First-principles data

Within r2SCAN, an O atom (bonded to 2 In, 1 Ga and 1 Zn; 3.01 Å from the defect) at interstitial H (charge +1; as a hydroxyl; nearest metals Ga at 2.6 Å, In at 2.6 Å, Zn at 2.6 Å, Zn at 2.9 Å and Ga at 3.2 Å) in InGaZnO4 (amorphous) (remark: not checked against measurements; a learned potential made the glass; includes a lasting rearrangement of the glass; without the cell's charged background, about 0.2 eV higher per unit of positive charge; with the core hole its sign may differ) is found to have an O 1s binding energy shift in the initial-state approximation, relative to the O mean in the pristine film of -0.30 eV and an initial-state O 1s core-level binding energy shift relative to the same atom in the defect-free structure of -0.94 eV.